Computed values

| compound | case | method | remark | result |
|---|---|---|---|---|
| Hf(NEt2)4 adsorbed on amorphous SiO2 with 2.1 OSiMe3 and 2.1 OH per nm² | coverage 0.69 per nm², intact | r2SCAN+rVV10 | one small patch, and a learned potential made the glass; the surface is metastable, as it has a lower form | total Bader charge summed over the adsorbate atoms, net of nuclear charge 0.01 e; adsorbate-induced shift of the vacuum level 0.21 eV |
| CH₃C(C)O adsorbed on the (100) facet of RuAl with Al as the terminating layer | - | rev-vdW-DF2 | - | q_Bader(ads) -2.12 e; adsorbate-induced work function change, one adsorbate per 1.07 nm² 0.20 eV; maximum harmonic vibrational wavenumber of the adsorbate 3052 cm-1 |
| CCCHCHCHCC adsorbed on Ru(10-15) | - | rev-vdW-DF2 | - | q_Bader(ads) -1.34 e; adsorbate-induced work function change, one adsorbate per 1.35 nm² -0.29 eV; maximum harmonic vibrational wavenumber of the adsorbate 3078 cm-1 |
| CH₂NHC adsorbed on the Ni(111) surface | - | rev-vdW-DF2 | - | q_Bader(ads) -0.43 e; adsorbate-induced work function change, one adsorbate per 0.85 nm² -0.91 eV; maximum harmonic vibrational wavenumber of the adsorbate 3362 cm-1 |